Calculated properties

- hydroxylated anatase TiO2(001), with 4.7 terminal OH per nm², surface O atom (bonded to Ti, and to Ti of the adsorbate; level with the adsorbate-free surface's top heavy atom; one of 2 alike) beside the adsorbed product of the step O-H* + O-TiBr3* → (O)2TiBr2* + HBr (earlier: TiBr4 binds at O-H and loses Br as HBr), coverage 0.78 per nm²: r2SCAN on r2SCAN+rVV10 geometries (remark: the real surface's full reconstruction is left out; the product may have lower forms) Bader charge of O (ground state) -1.07 e, Bader charge of O (with the core hole, counting its charge) -0.69 e, range of the initial-state O 1s shifts over the like atoms (highest less lowest) 0.06 eV
- hydroxylated monoclinic ZrO2(-111), with 4.5 bridging OH per nm², surface O atom (bonded to 3 Zr, and to Hf of the adsorbate; 0.9 Å below the adsorbate-free surface's top heavy atom) beside intact adsorbed HfF4, coverage 0.75 per nm²: r2SCAN on r2SCAN+rVV10 geometries (remark: a bond of the surface opens) Bader charge of O (ground state) -1.36 e, Bader charge of O (with the core hole, counting its charge) -0.83 e